Calculated properties

[DD-PBE0 on HSE06 geometries] GaAs, V_Ga, charge 0, spin 3/2, about C3v symmetry, nucleus: Ga with 4 As at 2.45 to 2.46 Å, 6.19 Å from the atom with the most spin, mean of 3 alike (remark: rough, as it's sensitive to the k-mesh; the isotropic part lacks core polarization): gallium-69 contact hyperfine constant = 5.90 MHz, dipolar hyperfine coupling T(⁶⁹Ga) (A∥ = A_iso + 2T) = 1.06 MHz
[HSE06 on r2SCAN geometries] amorphous InGaZnO4 (cooled at 3 K/ps), Zn atom (bonded to 4 O; 3.26 Å from the defect) at an O vacancy (charge 0; the missing O was bonded to 2 In, 1 Ga and 1 Zn; nearest metals Ga at 1.5 Å, Zn at 1.8 Å, In at 2.0 Å, In at 2.5 Å and Zn at 3.3 Å) (remark: such values missed their lab check; a learned potential made the glass): ⁶⁷Zn NMR quadrupolar coupling parameter C_Q = 14.5 MHz
[ωB97M-V//ωB97X-D3(BJ)] gaseous SiH(NH2)3, name: triaminosilane (remark: not checked against measurements): IE_v = 9.36 eV, adiabatic ionization energy (AIE) = 8.75 eV
[r2SCAN on HSE06 geometries] α-quartz SiO2 in P3221, #154, nearest-neighbor Mg_Si–H_i pair, charge 0, spin 1/2, about C1 symmetry, nucleus: Si with 4 O at 1.61 to 1.62 Å, 3.81 Å from the atom with the most spin (remark: the isotropic part lacks core polarization): ²⁹Si Fermi contact term = 20.4 MHz, ²⁹Si anisotropic hyperfine parameter b (with A∥ = a + 2b) = -0.91 MHz